DFT results

At the SevenNet-0 (machine-learned potential) level, monoclinic VSn$_2$PtS$_7$Te (space group Cm) shows a bulk modulus K of 30 GPa.

According to GGA-PBEsol, KHBr2 (space group P63/mmc) has a bulk modulus K of 10 GPa.

According to GGA-PBEsol, hexagonal V$_3$WB$_8$ (space group P6/mmm) has a bulk modulus K of 312 GPa.

At the rVV10 level, trigonal LaPtI (space group P$\bar{3}$m1) shows a bulk modulus K of 33 GPa.

At the SevenNet-l3i5 (machine-learned potential) level, orthorhombic La$_4$SbN$_2$ (space group Cmcm) shows a bulk modulus K of 80 GPa.

At the GGA-PBEsol level, orthorhombic Rh$_2$CoCu$_2$Al$_5$ (space group Amm2) shows a bulk modulus K of 172 GPa.

At the SevenNet-l3i5 (machine-learned potential) level, Ba2PdAu6Si (space group R-3m) shows a bulk modulus K of 68 GPa.

According to GGA-PBEsol, trigonal RuRh$_2$Ga$_3$ (space group P$\bar{3}$m1) has a bulk modulus K of 220 GPa.